Computed values

When Pt5Sc6 [Immm] is calculated with r²SCAN, the interband ε2 (0.5 eV) is 91, the interband ε2 (0.75 eV) is 64, the interband ε2 (1 eV) is 46, the interband ε2 (1.25 eV) is 22, the interband ε2 (1.5 eV) is 15 and the interband ε2 (2 eV) is 7.9.
We ran r2SCAN+rVV10 on copper germanium telluride [Imm2] and found that its interband ε2 (3 eV) is 9.8 and its interband ε2 (5 eV) is 8.3.
We ran r²SCAN on Mo2W3Ta2 [R-3m] and found that its interband ε2 (3 eV) is 21 and its interband ε2 (5 eV) is 21.
When Ag8Sr3 [Immm] is calculated with r²SCAN, the interband ε2 (3 eV) is 3.7 and the interband ε2 (5 eV) is 3.6.